crystal & space group & case & functional & remark & result & experiment \\
\hline
L12 HfPt3 & Pm-3m & - & DFT (r2SCAN) & - & dimensionless electron–phonon coupling λel-ph 0.034; electron mean free path λ (300 K) 116.5 nm & - \\
Sc3B4 & Immm & - & DFT (r2SCAN) & - & dimensionless electron–phonon coupling λel-ph 0.419; electron mean free path λ (300 K) 4.857 nm & - \\
AgW3 & Pm-3m & - & DFT (PBEsol) & - & dimensionless electron–phonon coupling λel-ph 0.458; electron mean free path λ (300 K) 7.222 nm & - \\
AgMgPtZn & F-43m & - & DFT (r2SCAN) & - & dimensionless electron–phonon coupling λel-ph 0.360; electron mean free path λ (300 K) 15.23 nm & - \\
fluorite-type lanthanum dihydride & - & +2% biaxial strain in the (110) plane & DFT (PBEsol) & - & dimensionless electron–phonon coupling λel-ph 0.199; electron mean free path λ (300 K) 10.26 nm & - \\
IrRh & Pmmn & - & DFT (r2SCAN) & - & dimensionless electron–phonon coupling λel-ph 0.424; electron mean free path λ (300 K) 7.044 nm & - \\
GeTiZr & Ima2 & - & DFT (r2SCAN) & - & dimensionless electron–phonon coupling λel-ph 0.292; electron mean free path λ (300 K) 7.124 nm & - \\
molybdenum (Mo) & - & +0.5% uniaxial strain along [110] & DFT (r2SCAN) & - & dimensionless electron–phonon coupling λel-ph 0.420; electron mean free path λ (300 K) 13.21 nm & Mo (bcc, Im-3m): electron–phonon coupling constant 0.41 (by McMillan's formula, Coulomb pseudopotential taken as 0.13) \\
BaCuInSn2 & Imm2 & on the lattice of BaPtInSn2 & DFT (PBEsol) & - & dimensionless electron–phonon coupling λel-ph 0.355; electron mean free path λ (300 K) 9.524 nm & - \\
N4NbW2Zr & Pmm2 & - & DFT (r2SCAN) & - & dimensionless electron–phonon coupling λel-ph 0.342; electron mean free path λ (300 K) 6.496 nm & - \\
ordered Ba0.5Ca0.5Zn0.5Cd0.5 & F-43m & - & DFT (PBEsol) & doubtful & dimensionless electron–phonon coupling λel-ph 0.663 & - \\
ordered Ti0.5Hf0.5B & Amm2 & - & DFT (r2SCAN) & - & dimensionless electron–phonon coupling λel-ph 0.345; electron mean free path λ (300 K) 6.303 nm & - \\
Si4Ta3Ti3 & Amm2 & - & DFT (r2SCAN) & - & dimensionless electron–phonon coupling λel-ph 0.203; electron mean free path λ (300 K) 11.76 nm & - \\
HfMo3V2 & Cmmm & - & DFT (r2SCAN) & - & dimensionless electron–phonon coupling λel-ph 0.669; electron mean free path λ (300 K) 4.551 nm & - \\
La2SiZn & Fm-3m & - & DFT (r2SCAN) & - & dimensionless electron–phonon coupling λel-ph 0.518; electron mean free path λ (300 K) 5.410 nm & - \\
B2Mo2Pt & Immm & on the lattice of Mo2CoB2 & DFT (r2SCAN) & - & dimensionless electron–phonon coupling λel-ph 0.424; electron mean free path λ (300 K) 6.296 nm & - \\
Au2Pd2In & C2/m & - & DFT (r2SCAN) & - & dimensionless electron–phonon coupling λel-ph 0.233; electron mean free path λ (300 K) 19.62 nm & - \\
Nb3Pd & Pm-3n & - & DFT (PBEsol) & doubtful & dimensionless electron–phonon coupling λel-ph 2.179; electron mean free path λ (300 K) 0.824 nm & - \\
HfNb3C4 & Pm-3m & - & DFT (r2SCAN) & - & dimensionless electron–phonon coupling λel-ph 0.934; electron mean free path λ (300 K) 3.609 nm & - \\
Pt7Al & Fm-3m & on the lattice of Ir7Al & DFT (r2SCAN) & - & dimensionless electron–phonon coupling λel-ph 0.390; electron mean free path λ (300 K) 6.426 nm & - \\
AlCHfZr & P-3m1 & - & DFT (PBEsol) & doubtful & dimensionless electron–phonon coupling λel-ph 0.223 & - \\
In2LiRh & Fm-3m & - & DFT (PBEsol) & doubtful: two programs disagree under PBEsol & dimensionless electron–phonon coupling λel-ph 0.349 & - \\
CaGe2Y & Amm2 & on the lattice of CaYSi2 & DFT (PBEsol) & - & dimensionless electron–phonon coupling λel-ph 0.341; electron mean free path λ (300 K) 6.118 nm & - \\
RhRu3 & Pmm2 & - & DFT (PBEsol) & - & dimensionless electron–phonon coupling λel-ph 0.443; electron mean free path λ (300 K) 7.033 nm & - \\